First-principles data

HSEsol+SOC run on Li16AuCu3 in I4/m (remark: doubtful: it includes the strain energy of another functional's geometry) finished: energy of mixing from AuLi4 and CuLi4 in the I4/m structure = -0.361 meV/atom